Computed values

Ge2Sn2Sr, (11-20) film, about 10 Å thick (on the ordered crystal's own axes)
functional: GGA-PBEsol
near-Fermi-level density of states (DOS, window half-width ≈ 0.2 eV): 0.534 states/eV per atom

Ni5Sn (Cmmm), (100) surface, 5.5 Å film
functional: BEEF-vdW
near-Fermi-level density of states (DOS, window half-width ≈ 0.2 eV): 1.418 states/eV per atom
near-E_F spin polarization: -54.05 %
largest local magnetic moment (spin contribution): 0.418 μ_B

trigonal AlSiY (P31m), neutral V_Si (next to 3 Al and 6 Y), 27-atom cell, from the pure elements
functional: r²SCAN-L
remark: doubtful: it includes the strain energy of another functional's geometry
formation energy E_f: 1.98 eV

NiAs-type titanium monoselenide, Pb_Ti, 1 in 18
functional: DFT-LDA
near-Fermi-level density of states (DOS, window half-width ≈ 0.4 eV): 0.790 states/eV per atom